Simulation summary

| Compound | Symmetry | Method | Average distance between Al and its 3 nearest neighbours [angstrom] | Average distance between Fe and its 3 nearest neighbours [angstrom] |
|---|---|---|---|---|
| Y₄AlFe₃I₄ | Cm | rev-vdW-DF2 | 2.415 | 2.255 |